First-principles data

Compound & Symmetry & Case & experiment & Theory & Result \\
\hline
BaCdGaF$_7$ & C2/c & - & - & HSE06 hybrid DFT & calculated least direct gap 6.80 eV; density 5.29 g/cm³; energy above competing phases -3 meV/atom \\
BONH$_2$ & Cc & - & - & r²SCAN, static, by perturbation theory & powder-averaged static d 1.40 pm/V; largest static d for like polarisations 2.04 pm/V \\
WO3 & P21/c & - & WO3 (amorphous): refractive index 2.19 (film, at 550 nm, sputtered without substrate bias, low packing density) & r²SCANh, of the electrons alone, at long wavelengths & refractive index 2.224; birefringence 0.255 \\
AgCuCo$_2$O$_4$ & R-3m & - & - & r²SCAN+U & volume 10 Å³/atom \\
K$_6$CdTl$_6$Pb$_6$ & R-3 & - & - & r2SCAN meta-GGA & bulk modulus 16 GPa \\
Ca$_4$ThIr & I4/m & - & - & r2SCAN meta-GGA & bulk modulus 27 GPa \\
Cr2TeO6 & P42/mnm & - & - & r²SCAN+U & shear modulus 117 GPa; Young's modulus 299 GPa \\
LiMoO3 & Cc & - & - & r²SCAN+U & bulk modulus 137 GPa \\
MgBe$_2$Cl$_6$ & I-42d & - & - & HSE06 hybrid DFT & magnetic moment 0.0 μB/atom \\
Sn$_4$SbPTe$_4$ & C2/m & (3 1 -2)-oriented surface & - & r2SCAN meta-GGA & surface energy 0.2 J/m2 \\
Li$_2$W$_4$O$_8$I$_3$Br$_7$ & P-1 & - & - & G₀W₀@r²SCAN (with r²SCAN's spin-orbit coupling added) & calculated least direct gap by G0W0 with spin-orbit coupling 1.57 eV; calculated excess of the least direct gap over the band gap by G0W0 with spin-orbit coupling 0.01 eV \\
In$_2$Al$_3$Sb$_5$ & C222$_1$ & - & - & DD-r²SCANH with spin-orbit coupling & calculated band gap 1.4 eV \\
Y3Re7In2 & R-3m & - & - & r2SCAN meta-GGA & volume 19 Å³/atom \\
Ca2B2O5 & P21/c & - & formation enthalpy -2734.4 kJ/mol (298 K) & r2SCAN meta-GGA & formation energy -3.1 eV/atom \\
CaMo$_2$O$_7$ & P2$_1$ & - & - & r²SCANh & magnetic moment 0.0 μB/atom \\
BaZnF4 & Cmc21 & - & - & r2SCAN meta-GGA & formation energy -3.4 eV/atom \\